Simulation summary

α-cristobalite SiO2(101) with 4.9 single silanols per nm², reaction O-SbCl2* + Sb(SiMe3)3 → O-SbCl(Sb(SiMe3)2)* + SiMe3Cl (ligand swap with a co-reactant; following O-H* + SbCl3 → O-SbCl2* + HCl; the grafted Sb is bonded to one O of the surface), 1.63 nm² cell by r²SCAN+rVV10 => Sb-Sb distance at the transition state (a bond that the reaction forms) 2.84 Å, Si-Cl distance at the transition state (a bond that the reaction forms) 2.44 Å, Sb-Si distance at the transition state (a bond that the reaction breaks) 3.04 Å, Sb-Cl distance at the transition state (a bond that the reaction breaks) 2.97 Å, lower bound on the transition state's imaginary frequency 104 cm-1